strontium palladium arsenide Sr₃Pd₂As₄ (C2/m) | r2SCAN meta-GGA | elastic constant (C11): 98.7 GPa | elastic constant (C12): 45.7 GPa | elastic constant (C13): 40.4 GPa | elastic constant (C22): 134 GPa | elastic constant (C23): 51.9 GPa | elastic constant (C33): 110 GPa
lanthanum titanium tantalum oxide LaTiTa₃O₁₁ (C2) | r2SCAN meta-GGA | elastic constant (C11): 294 GPa | elastic constant (C12): 148 GPa | elastic constant (C13): 119 GPa | elastic constant (C22): 229 GPa | elastic constant (C23): 123 GPa | elastic constant (C33): 370 GPa
B4 H16 K1 Yb1 (C2/c) | r2SCAN meta-GGA | elastic constant (C44): 2.7 GPa | elastic constant (C55): 4.5 GPa | elastic constant (C66): 1.9 GPa | elastic constant (C15): -1.0 GPa | elastic constant (C25): -0.4 GPa | elastic constant (C35): 0.0 GPa
Au₂GaBi intermetallic (Pmmn) | r2SCAN meta-GGA | elastic constant (C55): 9.5 GPa | elastic constant (C66): 30.8 GPa
HfZrTiNi3PdAs4 (Pm) | r2SCAN meta-GGA | elastic constant (C46): -0.2 GPa
Y₃Mg₂Pt₃In intermetallic (Amm2) | r2SCAN meta-GGA | elastic constant (C44): 31.5 GPa | elastic constant (C55): 38.8 GPa | elastic constant (C66): 41.8 GPa
hafnium vanadium germanide HfVGe (I4/mmm) | r2SCAN meta-GGA | elastic constant (C11): 198 GPa | elastic constant (C12): 127 GPa | elastic constant (C13): 80.2 GPa | elastic constant (C33): 314 GPa | elastic constant (C44): 100 GPa | elastic constant (C66): 158 GPa
lanthanum iron rhenium oxide La₅FeRe₃O₁₆ (P1̄) | r2SCAN+U | elastic constant (C24): 7.4 GPa | elastic constant (C25): 7.5 GPa | elastic constant (C26): -16.3 GPa | elastic constant (C34): 1.5 GPa | elastic constant (C35): -9.1 GPa | elastic constant (C36): -16.9 GPa
magnesium chromium tantalum nitride Mg₂CrTaN₄ (P2/m) | r2SCAN meta-GGA | elastic constant (C46): -14.6 GPa
La3ZnN (Pnma) | r2SCAN+rVV10 | elastic constant (C44): 23.2 GPa | elastic constant (C55): 28.6 GPa | elastic constant (C66): 34.0 GPa
lithium rhodium fluoride Li₃RhF₆ (R3̄) | r2SCAN meta-GGA | elastic constant (C15): 8.9 GPa
Zr6PdPt (I4/mmm) | r2SCAN meta-GGA | elastic constant (C11): 183 GPa | elastic constant (C12): 99.9 GPa | elastic constant (C13): 98.8 GPa | elastic constant (C33): 134 GPa | elastic constant (C44): 69.7 GPa | elastic constant (C66): 58.6 GPa
Ca4BiNTe (Cmcm) | r2SCAN+rVV10 | elastic constant (C44): 23.6 GPa | elastic constant (C55): 44.3 GPa | elastic constant (C66): 23.4 GPa
barium zirconium tin oxide Ba₃ZrSn₂O₉ (P3̄m1) | r2SCAN meta-GGA | elastic constant (C11): 294 GPa | elastic constant (C12): 93.4 GPa | elastic constant (C13): 94.8 GPa | elastic constant (C33): 292 GPa | elastic constant (C44): 102 GPa | elastic constant (C14): -1.9 GPa
yttrium chromium carbide Y₂CrC₂ (C2/m) | r2SCAN meta-GGA | elastic constant (C44): 53.0 GPa | elastic constant (C55): 68.4 GPa | elastic constant (C66): 59.5 GPa | elastic constant (C15): 5.2 GPa | elastic constant (C25): -8.8 GPa | elastic constant (C35): 17.9 GPa
TaNb (Cmmm) | r2SCAN meta-GGA | elastic constant (C44): 57.5 GPa | elastic constant (C55): 42.1 GPa | elastic constant (C66): 45.8 GPa